| formula | symmetry | theory | remark | electronic part of the thermal conductivity at 300 K derived from the electrical resistivity via the W–F law [W/(m K)] | ratio of bulk to shear moduli (K/G) | longitudinal sound velocity v_L [km s⁻¹] | transverse elastic wave velocity v_t [km s⁻¹] | Debye sound velocity v_D [km s⁻¹] | Θ_D [K] | κ_L,min [W/(m K)] |
|---|---|---|---|---|---|---|---|---|---|---|
| Pd₂Ga₂Al | P3̄m1, #164 | r²SCAN | metallic, and in good metals electrons carry most of the heat | 80 | 2.55 | 5.07 | 2.57 | 2.88 | 341 | 0.89 |